DFT results

| Formula | Theory | Nearest surface N distance from adsorbate Ti [Å] | d_min(Ti_ads-Ti_surf) [Å] | Nearest surface Ti distance from adsorbate Cl [Å] | Nearest surface Ti distance from adsorbate N [Å] | Longest Ti–Cl bond in the adsorbed species [Å] | Chlorine–hydrogen bond length in the adsorbate [Å] |
|---|---|---|---|---|---|---|---|
| N/Ti-terminated TiN(100) with adsorbed Ti(HCl)(NH)Cl3 | rev-vdW-DF2 | 1.99 | 2.83 | 2.49 | 1.99 | 2.83 | 1.30 |